Relaxed structures from a DFT study of a free-standing 2.99 nm thick (0001) film of Ru (P63/mmc); 14 atomic layers, with 7.9 H atoms/nm² adsorbed in an ordered layer on the top face

They can include metastable forms, forms that only their symmetry keeps from distorting, and reference structures, such as a clean host or a free molecule. Many lattices were held, and may come from another functional.

A film (1 H and 28 Ru atoms), relaxed in PBEsol:
29
Lattice="4.063 2.3457 0 -1.3543 2.3458 0 0 0 42.7" pbc="T T F"
Ru 0 1.58 7.67
Ru 2.708 1.579 7.669
Ru 1.354 0.797 9.702
Ru 2.708 3.143 9.702
Ru -0.001 1.579 11.824
Ru 2.708 1.579 11.825
Ru 1.351 0.796 13.954
Ru 2.706 3.142 13.954
Ru -0.003 1.578 16.072
Ru 2.706 1.578 16.072
Ru 1.35 0.795 18.184
Ru 2.704 3.141 18.183
Ru 0 1.579 20.305
Ru 2.709 1.58 20.303
Ru 1.357 0.799 22.423
Ru 2.711 3.145 22.424
Ru 0.011 1.586 24.543
Ru 2.72 1.586 24.541
Ru 1.366 0.805 26.652
Ru 2.723 3.152 26.654
Ru 0.014 1.588 28.771
Ru 2.725 1.589 28.766
Ru 1.364 0.803 30.904
Ru 2.722 3.151 30.899
Ru 0.01 1.586 33.028
Ru 2.721 1.587 32.999
Ru 1.37 0.807 35.062
Ru 2.714 3.146 35.082
H 4.05 2.354 36.126

A film (1 H and 28 Ru atoms), relaxed in r2SCAN:
29
Lattice="4.063 2.3457 0 -1.3543 2.3458 0 0 0 42.7" pbc="T T F"
Ru -0.001 1.579 7.553
Ru 2.709 1.58 7.553
Ru 1.356 0.798 9.603
Ru 2.71 3.144 9.602
Ru 0.001 1.58 11.741
Ru 2.71 1.58 11.742
Ru 1.357 0.8 13.89
Ru 2.712 3.145 13.889
Ru 0.001 1.58 16.023
Ru 2.71 1.58 16.023
Ru 1.358 0.8 18.152
Ru 2.712 3.146 18.152
Ru 0.001 1.58 20.29
Ru 2.711 1.581 20.288
Ru 1.36 0.801 22.426
Ru 2.714 3.147 22.427
Ru 0.004 1.582 24.563
Ru 2.713 1.582 24.562
Ru 1.359 0.801 26.691
Ru 2.717 3.148 26.694
Ru 0.003 1.581 28.829
Ru 2.714 1.583 28.823
Ru 1.361 0.801 30.981
Ru 2.718 3.149 30.974
Ru 0.009 1.585 33.123
Ru 2.72 1.586 33.091
Ru 1.377 0.811 35.173
Ru 2.712 3.146 35.196
H 4.049 2.354 36.235

A film (1 H and 28 Ru atoms), relaxed in PBEsol:
29
Lattice="4.063 2.3457 0 -1.3543 2.3458 0 0 0 42.7" pbc="T T F"
Ru 0.001 1.58 7.66
Ru 2.708 1.579 7.66
Ru 1.353 0.797 9.691
Ru 2.707 3.142 9.691
Ru -0.002 1.578 11.813
Ru 2.706 1.578 11.813
Ru 1.35 0.795 13.941
Ru 2.704 3.141 13.941
Ru -0.004 1.577 16.058
Ru 2.705 1.577 16.057
Ru 1.348 0.794 18.166
Ru 2.701 3.139 18.168
Ru -0.006 1.576 20.286
Ru 2.703 1.576 20.285
Ru 1.345 0.792 22.404
Ru 2.699 3.138 22.404
Ru -0.009 1.574 24.52
Ru 2.701 1.575 24.52
Ru 1.343 0.791 26.628
Ru 2.697 3.136 26.631
Ru -0.011 1.573 28.748
Ru 2.697 1.573 28.746
Ru 1.34 0.789 30.875
Ru 2.696 3.136 30.883
Ru -0.011 1.573 32.982
Ru 2.693 1.57 32.987
Ru 1.312 0.773 35.038
Ru 2.718 3.148 35.069
H 2.703 1.576 36.075

A film (1 H and 28 Ru atoms), relaxed in r2SCAN:
29
Lattice="4.063 2.3457 0 -1.3543 2.3458 0 0 0 42.7" pbc="T T F"
Ru -0.005 1.576 7.537
Ru 2.703 1.576 7.537
Ru 1.35 0.795 9.586
Ru 2.705 3.141 9.587
Ru -0.005 1.577 11.726
Ru 2.704 1.577 11.725
Ru 1.351 0.796 13.873
Ru 2.706 3.141 13.873
Ru -0.007 1.575 16.009
Ru 2.702 1.575 16.008
Ru 1.348 0.794 18.135
Ru 2.703 3.14 18.137
Ru -0.009 1.574 20.272
Ru 2.7 1.574 20.271
Ru 1.347 0.793 22.409
Ru 2.701 3.139 22.41
Ru -0.01 1.574 24.546
Ru 2.7 1.574 24.542
Ru 1.348 0.794 26.669
Ru 2.701 3.139 26.673
Ru -0.011 1.573 28.809
Ru 2.698 1.573 28.807
Ru 1.344 0.791 30.955
Ru 2.7 3.138 30.962
Ru -0.012 1.572 33.078
Ru 2.698 1.573 33.083
Ru 1.306 0.77 35.148
Ru 2.728 3.154 35.19
H 2.704 1.576 36.183
